Simulation summary

Crystal, Space group, System, Theory, Remark, Result
AuCuSn₈, #21, "Mn dopant on a Cu site, 1/4 substitution", GGA-PBE, -, length of lattice vector a 6.498 Å; b lattice parameter 12.12 Å; c lattice constant 6.469 Å; mean dopant-site bond length (CN = 8) 2.772 Å; volume change per atom -0.380 %
CsNC, #38, "(0 1 0) surface plane, slab thickness = 17.2 Å", MACE-MPA-0 (machine-learned potential), -, surface energy per unit area 0.18 J/m2
HfZrS3Te, Cm, "sheet, 1 layer", GGA-PBE, doubtful, E_vac − EF 4.97 eV
PtPdSe₂S₂, #2, -, rev-vdW-DF2, -, length of lattice vector a 5.600 Å; b lattice parameter 5.706 Å; c lattice constant 7.939 Å
Ga₂AlAsSb₂, #44, -, GGA-PBE, -, elastic Debye temperature θD 277.8 K
Y₂C (diyttrium carbide), -, "slab model of the (112̄0) surface, film thickness ~7 Å", GGA-PBEsol, -, E_vac − EF 2.79 eV
PtPdSi₂, #26, "(0 1 0) surface plane, slab thickness = 18.2 Å", GGA-PBEsol, doubtful: it includes the strain energy of another functional's geometry, surface energy per unit area 2.35 J/m2
rhombohedral Sb, R-3m, "neutral O interstitial, 32-atom cell", GGA-PBEsol, -, displacement d_max of the most displaced host atom 0.489 Å